Relaxed structures from a DFT study of interstitial Li at the As core of the 30° Shockley partial in GaAs (F-43m)

They can include metastable forms and reference structures, such as a clean host or a free molecule. Learned potentials proposed many of the starting structures, and made any amorphous part.

The defect in the dipole's cell (As288Ga288Li, net moment 1 μB), relaxed in r2SCAN:
577
Lattice="21.4436 -19.6645 0.9696 20.3312 19.6645 -0.8532 0 0 16.0337" pbc="T T T"
As 12.5 9.42 -0.364
Ga 28.726 10.235 -0.283
As 17.196 6.132 -0.187
As 24.154 6.124 -0.152
Ga 19.518 6.943 -0.153
Ga 26.46 6.94 -0.204
As 19.492 9.397 -0.164
As 26.43 9.393 -0.206
Ga 14.836 10.223 -0.235
Ga 21.81 10.211 -0.156
As 14.858 12.682 -0.206
Ga 24.22 3.672 -0.099
As 21.813 12.667 -0.12
Ga 17.191 13.491 -0.131
Ga 24.125 13.487 -0.145
As 24.158 15.944 -0.069
Ga 22.028 0.4 0.041
As 17.253 15.945 -0.044
Ga 19.584 16.778 -0.016
As 12.882 -0.435 0.101
Ga 15.155 0.393 0.052
Ga 26.86 -2.856 0.234
Ga 12.96 -2.892 0.285
As 31.643 -3.583 0.393
Ga 10.723 -6.25 0.482
Ga 31.624 -6.064 0.493
As 10.717 -3.833 0.487
As 8.394 -6.994 0.604
Ga 6.128 -2.879 0.73
Li 9.316 1.295 0.762
Ga 33.999 -2.805 0.861
As 6.241 -0.406 0.888
Ga 3.971 0.426 0.971
As 41.219 -0.423 1.103
Ga 38.931 0.413 1.162
As 4.222 2.881 1.206
As 34.161 -0.364 1.28
Ga 6.569 3.698 1.274
As 6.637 6.153 1.37
Ga 34.489 3.748 1.507
As 34.527 6.189 1.537
Ga 8.977 6.942 1.562
Ga 11.331 10.26 1.615
As 11.41 2.811 1.67
As 32.19 2.996 1.675
As 13.684 6.124 1.718
Ga 29.909 6.998 1.673
As 29.892 9.438 1.696
Ga 13.761 3.665 1.778
Ga 27.68 3.68 1.849
As 27.623 6.136 1.791
Ga 16.018 6.943 1.802
As 16 9.4 1.783
As 22.961 9.388 1.844
Ga 18.328 10.213 1.838
Ga 25.271 10.199 1.807
As 25.26 12.649 1.843
As 18.433 2.856 1.904
As 25.383 2.856 1.908
Ga 20.746 3.671 1.916
As 20.68 6.123 1.86
Ga 22.993 6.936 1.852
As 18.341 12.67 1.875
Ga 20.662 13.488 1.895
As 23.221 -0.419 2.044
As 30.042 -0.407 1.953
Ga 25.521 0.404 2.006
As 20.712 15.945 1.98
Ga 23.029 16.778 1.961
As 16.274 -0.417 2.097
Ga 11.756 0.361 2.123
Ga 18.572 0.407 2.057
As 18.729 -16.788 2.21
Ga 21.041 -15.956 2.178
As 21.043 -3.685 2.187
Ga 16.403 -2.869 2.212
Ga 23.355 -2.87 2.189
As 21.106 -13.501 2.252
Ga 16.498 -12.668 2.313
Ga 23.424 -12.68 2.262
As 16.502 -10.218 2.335
As 23.449 -10.225 2.289
Ga 18.81 -9.404 2.29
Ga 25.773 -9.411 2.331
As 18.789 -6.952 2.272
As 25.768 -6.955 2.304
Ga 14.153 -6.152 2.349
Ga 21.101 -6.137 2.255
As 14.108 -3.698 2.295
As 28.052 -3.676 2.282
Ga 30.372 -2.819 2.319
Ga 28.092 -6.131 2.375
As 9.565 -0.64 2.373
Ga 32.168 0.656 2.376
As 30.449 -10.249 2.481
Ga 11.876 -9.436 2.463
As 11.861 -6.994 2.492
As 32.794 -6.93 2.533
Ga 9.542 -3.041 2.491
Ga 7.231 -6.208 2.628
As 7.234 -3.767 2.693
Ga 35.137 -6.147 2.757
As 35.19 -3.69 2.843
Ga 37.546 -2.888 2.938
Ga 7.446 0.396 2.949
As 2.841 -0.42 2.969
Ga 0.554 0.42 3.03
As 37.787 -0.435 3.148
Ga 35.505 0.367 3.245
As 7.77 2.842 3.28
As 35.616 2.856 3.461
Ga 10.155 3.591 3.611
As 10.16 6.076 3.591
Ga 33.379 6.99 3.56
As 12.495 9.407 3.646
Ga 31.084 3.848 3.69
As 31.051 6.263 3.68
Ga 12.491 6.933 3.697
Ga 28.737 10.219 3.724
As 14.929 2.846 3.838
As 28.842 2.862 3.841
As 17.191 6.126 3.823
Ga 26.465 6.946 3.801
As 19.49 9.393 3.844
As 26.432 9.396 3.801
Ga 14.828 10.221 3.775
As 14.847 12.684 3.805
As 21.918 2.853 3.93
Ga 17.254 3.673 3.887
Ga 24.221 3.67 3.907
As 24.16 6.124 3.854
Ga 19.514 6.939 3.856
Ga 21.807 10.208 3.852
As 21.813 12.664 3.888
Ga 17.18 13.489 3.882
Ga 24.126 13.481 3.864
As 24.165 15.94 3.941
Ga 22.061 0.402 4.036
Ga 28.914 0.382 3.978
As 17.234 15.945 3.975
Ga 19.562 16.777 3.997
As 19.766 -0.417 4.054
As 26.629 -0.421 4.054
Ga 15.102 0.4 4.095
As 22.183 -16.782 4.175
Ga 17.577 -15.963 4.232
Ga 24.51 -15.949 4.186
As 17.577 -3.691 4.211
As 24.532 -3.691 4.216
Ga 19.878 -2.868 4.18
As 12.797 -0.442 4.213
As 17.639 -13.504 4.299
As 24.582 -13.494 4.268
Ga 19.948 -12.682 4.265
Ga 26.912 -12.679 4.334
As 19.965 -10.226 4.291
Ga 22.28 -9.409 4.289
As 15.328 -6.962 4.337
As 22.266 -6.955 4.269
Ga 17.631 -6.142 4.277
Ga 24.586 -6.143 4.293
Ga 12.947 -2.897 4.303
Ga 26.849 -2.864 4.25
As 13.049 -10.239 4.436
As 26.95 -10.218 4.35
Ga 15.348 -9.411 4.35
As 29.298 -6.928 4.406
As 31.659 -3.581 4.398
Ga 29.283 -9.4 4.458
Ga 10.691 -6.183 4.511
Ga 31.629 -6.063 4.499
As 10.663 -3.726 4.536
As 8.39 -7.001 4.612
Ga 6.15 -2.919 4.744
Ga 34.039 -2.843 4.854
As 6.302 -0.45 4.919
Ga 32.253 0.651 4.859
Ga 4.015 0.424 4.976
As 41.155 -0.422 5.127
Ga 38.866 0.415 5.202
As 4.232 2.88 5.211
As 34.376 -0.43 5.275
Ga 6.578 3.693 5.284
As 6.64 6.15 5.372
Ga 34.51 3.752 5.485
As 34.535 6.192 5.544
As 32.227 2.976 5.638
Ga 8.983 6.936 5.556
Ga 11.328 10.259 5.622
As 11.382 2.78 5.7
As 13.677 6.112 5.729
Ga 29.904 7.002 5.713
As 29.892 9.437 5.719
Ga 13.721 3.647 5.804
Ga 27.671 3.682 5.828
As 27.618 6.137 5.8
Ga 16.01 6.936 5.81
As 15.997 9.394 5.789
Ga 18.325 10.207 5.845
Ga 25.271 10.195 5.817
As 30.242 -0.349 5.947
As 18.442 2.857 5.909
As 25.376 2.855 5.917
Ga 20.752 3.672 5.923
As 20.684 6.124 5.866
Ga 22.996 6.935 5.857
As 22.961 9.386 5.852
As 25.258 12.645 5.854
As 18.34 12.663 5.88
Ga 20.66 13.484 5.9
Ga 18.614 0.408 6.042
Ga 25.485 0.402 6.044
As 20.708 15.941 5.98
Ga 23.021 16.777 5.962
As 16.332 -0.425 6.068
As 23.196 -0.423 6.069
As 18.714 -16.786 6.223
Ga 21.029 -15.954 6.189
As 21.042 -3.687 6.2
Ga 16.42 -2.878 6.21
Ga 23.352 -2.872 6.2
Ga 11.622 0.373 6.247
As 21.1 -13.498 6.262
Ga 16.503 -12.666 6.318
Ga 23.418 -12.674 6.272
As 16.504 -10.217 6.346
As 23.449 -10.218 6.297
Ga 18.812 -9.404 6.301
Ga 25.774 -9.403 6.343
As 18.789 -6.953 6.285
As 25.775 -6.945 6.313
Ga 14.169 -6.169 6.349
Ga 21.1 -6.139 6.267
As 14.13 -3.717 6.286
As 28.074 -3.656 6.287
Ga 30.4 -2.781 6.317
Ga 28.103 -6.116 6.382
As 30.449 -10.253 6.487
Ga 11.884 -9.463 6.451
As 11.88 -7.029 6.457
As 32.789 -6.93 6.544
Ga 7.231 -6.221 6.64
Ga 9.529 -3.024 6.626
As 7.228 -3.781 6.727
Ga 35.13 -6.146 6.776
As 35.173 -3.687 6.878
As 2.829 -0.419 6.946
Ga 37.524 -2.877 6.959
Ga 0.551 0.423 7.009
Ga 7.34 0.431 6.98
As 9.512 -0.624 7.24
As 37.701 -0.417 7.2
Ga 35.407 0.445 7.334
As 7.755 2.852 7.293
As 35.597 2.903 7.482
Ga 10.148 3.605 7.619
As 10.154 6.085 7.597
Ga 33.376 6.984 7.571
Ga 31.085 3.727 7.677
As 31.071 6.179 7.68
Ga 12.489 6.936 7.702
As 12.494 9.409 7.652
Ga 28.727 10.221 7.734
As 14.951 2.852 7.84
As 28.813 2.885 7.84
As 17.198 6.133 7.829
Ga 26.46 6.936 7.813
As 26.429 9.387 7.81
Ga 14.83 10.217 7.782
As 14.854 12.677 7.81
Ga 28.999 0.441 7.912
As 21.918 2.852 7.941
Ga 17.265 3.682 7.891
Ga 24.221 3.671 7.917
As 24.154 6.123 7.864
Ga 19.519 6.942 7.864
As 19.49 9.395 7.853
Ga 21.807 10.207 7.86
As 21.806 12.662 7.897
Ga 17.185 13.487 7.886
Ga 24.116 13.476 7.871
As 24.136 15.931 7.947
As 26.699 -0.408 8.032
As 17.244 15.942 7.973
Ga 19.572 16.777 8.002
As 12.973 -0.461 8.132
As 19.744 -0.417 8.078
Ga 15.219 0.412 8.06
Ga 22.04 0.4 8.059
As 22.183 -16.781 8.178
Ga 17.576 -15.957 8.248
Ga 24.51 -15.948 8.19
As 17.571 -3.69 8.226
As 24.541 -3.683 8.224
Ga 19.873 -2.868 8.192
As 17.637 -13.499 8.311
As 24.582 -13.494 8.272
Ga 19.947 -12.68 8.276
Ga 26.915 -12.687 8.34
As 19.968 -10.224 8.302
Ga 22.283 -9.406 8.299
As 22.271 -6.952 8.278
Ga 17.626 -6.143 8.29
Ga 24.591 -6.137 8.301
Ga 12.992 -2.923 8.3
Ga 26.86 -2.855 8.251
As 26.949 -10.224 8.358
Ga 15.341 -9.417 8.362
As 15.321 -6.966 8.353
As 29.293 -6.931 8.415
As 31.643 -3.582 8.41
As 13.036 -10.235 8.453
Ga 29.282 -9.403 8.463
Ga 10.735 -6.311 8.492
Ga 31.623 -6.063 8.509
As 10.761 -3.902 8.497
As 8.396 -7.011 8.619
Ga 6.101 -2.905 8.746
Ga 33.999 -2.805 8.878
As 6.132 -0.431 8.9
Ga 3.894 0.445 8.994
As 41.196 -0.424 9.125
Ga 38.914 0.414 9.182
As 4.216 2.888 9.224
As 34.163 -0.364 9.298
Ga 6.578 3.688 9.287
As 6.635 6.147 9.386
Ga 34.489 3.747 9.527
As 34.528 6.188 9.56
Ga 8.979 6.94 9.562
Ga 11.328 10.26 9.629
As 11.431 2.812 9.68
As 32.189 2.996 9.694
As 13.693 6.134 9.73
Ga 29.91 6.995 9.691
As 29.894 9.434 9.716
As 9.588 -0.627 9.779
Ga 13.749 3.677 9.802
As 27.623 6.135 9.809
Ga 16.022 6.949 9.818
As 16.003 9.404 9.799
Ga 25.274 10.203 9.823
As 18.44 2.859 9.919
As 25.383 2.857 9.926
Ga 20.751 3.673 9.932
Ga 27.68 3.679 9.867
As 20.684 6.125 9.876
Ga 22.996 6.938 9.869
As 22.964 9.391 9.86
Ga 18.329 10.215 9.855
As 18.34 12.67 9.892
As 25.267 12.654 9.856
Ga 20.66 13.487 9.912
As 30.042 -0.406 9.971
Ga 25.522 0.404 10.026
As 20.704 15.942 9.996
Ga 23.019 16.773 9.978
As 16.302 -0.417 10.11
As 23.222 -0.419 10.066
Ga 11.775 0.396 10.058
Ga 18.593 0.41 10.075
As 18.723 -16.787 10.228
Ga 21.033 -15.953 10.196
As 21.045 -3.685 10.208
Ga 16.417 -2.871 10.228
Ga 23.357 -2.869 10.208
As 21.102 -13.499 10.271
Ga 16.498 -12.669 10.332
Ga 23.42 -12.678 10.28
As 23.447 -10.223 10.307
Ga 18.811 -9.405 10.31
As 18.791 -6.953 10.293
As 25.767 -6.954 10.322
Ga 21.102 -6.137 10.275
As 14.127 -3.71 10.315
As 28.051 -3.675 10.299
Ga 30.372 -2.819 10.336
As 16.503 -10.219 10.356
Ga 25.772 -9.41 10.35
Ga 14.163 -6.163 10.366
Ga 28.091 -6.13 10.391
Ga 9.565 -3.016 10.428
Ga 32.17 0.656 10.395
As 30.448 -10.25 10.494
Ga 11.881 -9.449 10.484
As 11.872 -7.011 10.511
As 32.793 -6.93 10.549
Ga 7.239 -6.202 10.638
As 7.255 -3.757 10.693
Ga 35.135 -6.147 10.773
Ga 7.5 0.405 10.772
As 35.189 -3.69 10.861
Ga 37.544 -2.889 10.958
As 2.803 -0.425 10.989
Ga 0.526 0.423 11.052
As 37.785 -0.436 11.172
Ga 35.503 0.366 11.267
As 7.809 2.824 11.271
As 35.615 2.855 11.481
Ga 10.181 3.607 11.603
As 10.166 6.087 11.595
Ga 33.379 6.994 11.583
Ga 31.084 3.849 11.708
As 31.051 6.264 11.7
Ga 12.498 6.942 11.706
As 12.497 9.414 11.66
Ga 28.739 10.227 11.74
As 14.942 2.859 11.846
As 17.197 6.131 11.837
Ga 26.466 6.95 11.818
As 26.434 9.401 11.817
Ga 14.831 10.226 11.791
As 14.849 12.687 11.822
As 21.918 2.855 11.948
As 28.842 2.863 11.859
Ga 17.263 3.678 11.902
Ga 24.221 3.672 11.924
As 24.161 6.126 11.871
Ga 19.518 6.943 11.872
As 19.494 9.397 11.86
Ga 21.811 10.212 11.868
As 21.818 12.668 11.904
Ga 17.182 13.491 11.9
Ga 24.132 13.486 11.877
As 24.176 15.944 11.948
Ga 28.914 0.382 11.996
As 17.236 15.946 11.994
Ga 19.564 16.777 12.017
As 12.797 -0.436 12.141
As 19.763 -0.415 12.081
As 26.629 -0.42 12.073
Ga 15.098 0.413 12.077
Ga 22.059 0.404 12.059
As 22.178 -16.781 12.192
Ga 24.506 -15.948 12.202
As 17.577 -3.688 12.235
As 24.532 -3.69 12.236
Ga 19.878 -2.867 12.201
Ga 17.575 -15.962 12.252
As 17.639 -13.504 12.319
As 24.58 -13.494 12.286
Ga 19.947 -12.682 12.284
Ga 26.913 -12.684 12.349
As 19.965 -10.226 12.311
Ga 22.28 -9.408 12.308
As 22.266 -6.954 12.288
Ga 17.63 -6.14 12.297
Ga 24.586 -6.142 12.311
Ga 12.947 -2.89 12.304
Ga 26.849 -2.864 12.268
As 26.95 -10.222 12.368
Ga 15.348 -9.409 12.371
As 15.327 -6.96 12.362
As 29.297 -6.927 12.421
As 31.658 -3.581 12.415
As 13.048 -10.235 12.464
Ga 29.282 -9.398 12.469
Ga 10.685 -6.153 12.499
Ga 31.629 -6.063 12.515
As 10.653 -3.686 12.503
As 8.391 -6.99 12.627
Ga 6.161 -2.907 12.741
As 6.35 -0.437 12.805
Ga 34.039 -2.844 12.872
Ga 4.045 0.417 12.948
Ga 32.253 0.651 12.878
As 41.155 -0.423 13.157
Ga 38.866 0.415 13.227
As 4.238 2.872 13.221
Ga 6.585 3.673 13.246
As 34.375 -0.431 13.296
As 6.646 6.135 13.383
Ga 34.509 3.753 13.504
As 34.535 6.193 13.564
Ga 8.982 6.947 13.551
Ga 11.33 10.262 13.636
As 11.414 2.817 13.684
As 32.227 2.976 13.657
As 13.69 6.13 13.74
Ga 29.904 7.01 13.73
As 29.89 9.447 13.736
Ga 13.743 3.671 13.812
Ga 27.671 3.686 13.845
As 27.619 6.141 13.817
Ga 16.021 6.947 13.825
As 16.004 9.403 13.805
Ga 25.274 10.204 13.834
As 18.44 2.858 13.927
As 25.376 2.857 13.935
Ga 20.751 3.672 13.941
As 20.684 6.125 13.884
Ga 22.997 6.938 13.875
As 22.965 9.391 13.869
Ga 18.331 10.213 13.861
As 18.347 12.669 13.897
As 25.265 12.655 13.87
Ga 20.668 13.49 13.917
As 30.242 -0.35 13.965
As 20.723 15.945 13.996
Ga 23.041 16.781 13.976
As 16.291 -0.417 14.082
As 23.194 -0.421 14.089
Ga 11.61 0.389 14.123
Ga 18.585 0.408 14.061
Ga 25.483 0.404 14.062
As 18.715 -16.786 14.241
Ga 21.03 -15.954 14.208
As 21.04 -3.685 14.22
Ga 16.404 -2.87 14.225
Ga 23.351 -2.871 14.219
As 21.101 -13.499 14.281
Ga 16.503 -12.664 14.338
Ga 23.419 -12.675 14.29
As 23.45 -10.219 14.315
Ga 18.811 -9.402 14.32
As 18.788 -6.951 14.305
As 25.776 -6.946 14.33
Ga 21.098 -6.137 14.285
As 14.109 -3.698 14.306
As 28.075 -3.657 14.304
Ga 30.401 -2.782 14.335
As 16.504 -10.215 14.367
Ga 25.775 -9.404 14.359
Ga 14.156 -6.152 14.365
Ga 28.104 -6.118 14.399
As 30.449 -10.246 14.499
Ga 11.875 -9.431 14.468
As 11.86 -6.988 14.47
As 32.79 -6.928 14.56
Ga 9.529 -2.963 14.595
Ga 7.236 -6.197 14.656
As 7.237 -3.754 14.732
Ga 35.132 -6.144 14.793
As 35.175 -3.686 14.896
Ga 7.378 0.393 14.881
Ga 37.526 -2.877 14.977
As 9.576 -0.58 14.992
As 2.883 -0.417 14.95
Ga 0.59 0.42 15.023
As 37.703 -0.417 15.223
As 7.762 2.866 15.301
Ga 35.408 0.445 15.353
As 35.599 2.902 15.499
Ga 10.18 3.694 15.57
As 10.16 6.14 15.609
Ga 33.372 6.994 15.586
Ga 31.085 3.73 15.693
As 31.07 6.182 15.696
Ga 12.509 6.951 15.716
As 14.947 2.843 15.849
Ga 28.999 0.442 15.929
As 28.813 2.886 15.856
Ga 17.261 3.679 15.91
As 26.7 -0.408 16.048
As 21.915 2.852 15.959
As 19.727 -0.416 16.093
As 22.193 -16.783 16.192
Ga 24.52 -15.953 16.205
As 17.559 -3.684 16.242
As 24.541 -3.683 16.24
Ga 19.864 -2.867 16.209
Ga 17.577 -15.957 16.266
As 17.638 -13.5 16.329
As 24.587 -13.498 16.287
Ga 19.948 -12.68 16.294
As 19.969 -10.224 16.318
Ga 22.283 -9.406 16.316
As 22.272 -6.952 16.294
Ga 17.618 -6.137 16.306
Ga 24.592 -6.137 16.317
Ga 26.919 -12.691 16.351
As 26.951 -10.228 16.372
Ga 15.337 -9.408 16.378
As 15.312 -6.956 16.368
As 29.294 -6.932 16.432
As 13.03 -10.221 16.465
Ga 29.282 -9.405 16.48
